Simulation summary

hybrid DFT (HSE06) run on orthorhombic Cu2SiTe3 (Cmc21, No. 36) finished: calculated least direct gap = 1.44 eV, density = 5.65 g/cm³, energy above competing phases = 6 meV/atom; vs observed: Cu2SiTe3 (phase not stated): density = 5.47 g/cm³